crystal  space group  system  theory  remark  result
BInN4Sc2  Cm  -1.5% (010) biaxial strain  RPBE  doubtful: it relaxed to a cell whose proportions differ from the given one's by over 8%  orientationally averaged effective hole mass (harmonic average) 1.113 m₀; E_strain 1.860 meV/atom; mean in-plane stress (negative in compression) -1.150 GPa
rhombohedral BaO3Ti  -  ε_[0001] = +1.6%, uniaxial  GLLB-SC  doubtful  orientationally averaged effective hole mass (harmonic average) 1.435 m₀
HfNiRu2Si4  Pm  -  r2SCAN  -  atomic volume 14.3 Å3/atom
AlPdScZn  F-43m  -  LDA+SOC  -  electronic density of states near the Fermi level (within about 0.2 eV) 0.441 states/eV per atom; ⟨vF⟩ 5.289 10⁵ m/s
O6Pb2TiZr  Fm-3m  -  HSE06  -  calculated direct band gap 3.556 eV
Cl3Cr2I3  Amm2  -  HSE03  -  net spin moment 0.75 μB per atom
B1 HfN  -  -  revPBE  -  electronic density of states near the Fermi level (within about 0.2 eV) 0.299 states/eV per atom; ⟨vF⟩ 11.03 10⁵ m/s
Ag3AuGaIn3  Amm2  -3% (010) biaxial strain  PBE  -  out-of-plane strain ε⊥ for the (010) orientation 5.094 %